We ran rev-vdW-DF2 on a Cd2Ge2Sr(100) slab (I4/mmm) (4.5 Å slab) and found that its average DOS within approximately ±0.2 eV of the Fermi level is 0.398 states/eV per atom.
We ran optB88-vdW on a CuNb2Ti(110) slab (P4mm) (4.6 Å slab) and found that its average DOS within approximately ±0.2 eV of the Fermi level is 1.072 states/eV per atom.
We ran HSEsol on a CaGe6Mn4(001) slab (I-42m) (4.4 Å slab) and found that its average DOS within approximately ±0.2 eV of the Fermi level is 0.311 states/eV per atom, its spin polarisation of the electronic states near the Fermi level is -24.75 % and its largest single-site spin moment (m_max) is 3.730 Bohr magnetons.
When an In6Sn(10-10) slab (R-3) (8.1 Å slab) is calculated with DFT-PBEsol (remark: doubtful), the average DOS within approximately ±0.2 eV of the Fermi level is 0.396 states/eV per atom.